Simulation summary

PBEsol run on BaTi2O5 (barium dititanate) (C2/m), shear strain of +3.38% between the [100] and [010] directions finished: computed lowest direct bandgap = 2.354 eV
HSE06+D3 run on ScBr2I (C2/m), (001)-plane biaxial strain: +1.2% finished: computed lowest direct bandgap = 3.919 eV, harmonic average of the effective mass of holes over crystal directions = 0.814 m_0, E_strain = 1.210 meV per atom, average in-plane normal stress (+ tensile, − compressive) = 0.507 GPa
r²SCAN run on scandium gallium yttrium nitride ScGa2YN4 (Pmm2) finished: computed lowest direct bandgap = 2.362 eV
HSE06 run on Ba2ZnWO6 (Fm-3m) finished: computed lowest direct bandgap = 4.146 eV